Computed values

- Y2NiSiO6 (I4_1/acd): r2SCAN+U net spin moment 0.0 μ_B/atom
- Au4MoTe4 (P-1): r2SCAN+rVV10 E_form 0.0 eV atom⁻¹
- Sr2Cu2IrO5 (C2/c): DFT-r2SCAN E_form -1.6 eV atom⁻¹
- CaB2O4 (Pbcn): DFT-r2SCAN B_0 84 GPa
- HfMoCo4ZnAl (P4/mmm), double counting: fixed, bands: pbesol, kelvin: 600: PBEsol+DMFT at 600 K with a fixed double counting, paramagnetic band gap of the paramagnetic state from DMFT 0.0 eV, DMFT mass renormalization 1.90, γ_DMFT per f.u. 40.3 mJ/(mol K²), largest long-time local moment (z component, paramagnetic DMFT) 0.49 μ_B, largest single-axis instantaneous local moment from dynamical mean-field theory 1.75 μ_B
- SrMn2Co2Al2Si2 (P4mm): DFT-r2SCAN net spin moment 0.0 μ_B/atom
- Hf3V8Cr (P3m1): r2SCAN+DMFT at 600 K with a fixed double counting, paramagnetic band gap of the paramagnetic state from DMFT 0.0 eV, DMFT mass renormalization 1.30, instantaneous local moment from dynamical mean-field theory 2.62 μ_B, long-time local moment from DMFT 1.34 μ_B
- Ba2NiAs2 (Cmcm): DFT-r2SCAN calculated band gap E_g 0.0 eV
- (100) BaPd4Sn12 surface (Im-3): DFT-r2SCAN surface energy 0.7 J/m²
- ordered Mg0.25Hg0.75O (C2): r2SCAN+rVV10 crystal density 10.04 g/cm^3, ΔE vs. competing phases 42 meV atom⁻¹, cohesion energy 2.98 eV atom⁻¹
- RbTlO2 (Fdd2): DFT-r2SCAN mean atomic volume 19 Å^3/atom
- ScW2Ge (P-1): DFT-r2SCAN E_form -0.4 eV atom⁻¹
- PdHf2O6 (Pca2_1): r2SCAN+rVV10 net spin moment 0.0 μ_B/atom
- CoZn2Sn (P42/mnm): DFT-PBEsol net spin moment 0.0 μ_B/atom
- MnRu2 (Cmcm): DFT-PBEsol shear elastic modulus 191 GPa, tensile modulus 482 GPa
- Ra3Fe2ZrTi2Ge2N6 (P4/nmm): DFT-r2SCAN (remark: the magnetic order is undecided) maximum local magnetic moment 2.68 μ_B, saturation magnetisation μ_0M_s 0.00 T, magnitude of the spin polarisation P at the Fermi energy 0.00 %, FM stabilisation energy against the most favourable competing order 0.0 meV per magnetic atom
- SrCaAu2As2 (Pnnm), (211) surface: r2SCAN+rVV10 surface energy 0.8 J/m²
- ZrMo3N (P4/mmm): DFT-r2SCAN mean atomic volume 15 Å^3/atom
- ScRuN (Pmma): DFT-r2SCAN E_form -1.4 eV atom⁻¹
- FeGaRh2O6 (P-6m2): r2SCAN+U crystal density 6.67 g/cm^3, ΔE vs. competing phases 38 meV atom⁻¹
- Pb2Ni3O9 (I23): DFT-r2SCAN (remark: the magnetic order is undecided) maximum local magnetic moment 0.08 μ_B, saturation magnetisation μ_0M_s 0.07 T, magnitude of the spin polarisation P at the Fermi energy 56 %
- MgHfAl (C2/m), no spin: DFT-r2SCAN crystal density 6.40 g/cm^3, cohesion energy 4.17 eV atom⁻¹, total DOS at the Fermi energy 0.46 per eV per atom
- InGa3N4 (I-42m): DFT-r2SCAN E_form -0.5 eV atom⁻¹
- ScAlP (Cmcm): r2SCAN+rVV10 mean atomic volume 16 Å^3/atom